{"formula": "Pd₃TeO₆", "sg": "R3", "xc": "CHGNet 0.3.0 (machine-learned potential)", "remark": "doubtful: it relaxed to a cell whose proportions differ from the given one's by over 8%; without LO-TO splitting", "highest zone-center phonon frequency [cm-1]": 467}
{"formula": "Ga5PAs4", "sg": "R3m", "case": "+1.5% biaxial strain in the (0001) plane", "xc": "PBEsol", "hole mass (harmonic mean over directions) [m_e]": 0.091, "energy relative to the unstrained cell [meV/atom]": 4.814, "mean in-plane stress, positive in tension [GPa]": 2.369}